r²SCAN run on hexagonal ruthenium zinc silicide (RuZn2Si) (P63/mmc) finished: G = 58.8 GPa, tensile modulus = 156 GPa, Poisson ratio (ν) = 0.32, mass per unit volume = 7.39 g/cm3, modulus of hydrostatic compression = 144 GPa, universal anisotropic index = 0.54
r²SCAN run on tetragonal tantalum nickel germanide (Ta2Ni9Ge) (P4/mmm) finished: electric field gradient Vzz at Ta = 1.78 ×10²¹ V/m², quadrupole asymmetry parameter for tantalum = 0.00, abs(CQ) for Ta = 136 MHz, highest-frequency Ta NQR line = 29.2 MHz, electric field gradient Vzz at Ge = 0.37 ×10²¹ V/m², quadrupole asymmetry parameter for germanium = 0.00
r²SCAN run on Sc6Zn23Ge (Fm-3m) finished: reflectance dip wavelength = 510 nm, reflectance at the local minimum of the reflection spectrum = 50 %
r2SCAN+U run on triclinic Mn2(CO3)3 (P-1) finished: mean Mn Bader volume = 8.1 Å3, mean C Bader volume = 3.3 Å3, mean O Bader volume = 14.8 Å3
r²SCAN run on tetragonal Mg-Ga-Al compound MgGa9Al2 (P4/mmm) finished: spectral extent of optical hyperbolicity = 0.00 eV, mean interband ε″ (800–2500 nm) = 118
r²SCAN run on HoCoC2 (Amm2) finished: enthalpy of formation = -0.41 eV/atom
r²SCAN run on monoclinic Ba-Au-In-Al compound Ba2Au6InAl (C2/m) finished: average volume per atom = 26.0 Å³/atom
r2SCAN+rVV10 shifted to the HSE06 gap run on monoclinic rubidium thallium gallium bromide (Rb2Tl3GaBr6) (C2/m) finished: n∞ = 2.01, clamped-ion dielectric permittivity ε(∞) = 4.02, 589 nm refractive index = 2.10, long-wavelength refractive-index anisotropy = 0.017, birefringence at a wavelength of 589 nm = 0.018, Abbe number (νd) = 14
r²SCAN run on orthorhombic Y-Ni-Zn compound YNi3Zn2 (Cmmm) finished: real relative permittivity (n² − k²) at 633 nm = -6.9, absorptive part ε2 of the complex permittivity for 633 nm light = 18
r²SCAN run on rhombohedral Sc-Pt-Cu compound Sc4Pt3Cu (R-3m) finished: average partial charge on scandium by Bader partitioning = 1.65 e, average partial charge on platinum by Bader partitioning = -1.90 e, average partial charge on copper by Bader partitioning = -0.88 e
r2SCAN+rVV10 run on tetragonal CH3EuO7S (P41) finished: bulk modulus K = 62 GPa
r²SCAN run on monoclinic yttrium sulfide (Y4S3) (C2/m) finished: mean Y Bader volume = 20.5 Å3, mean S Bader volume = 27.1 Å3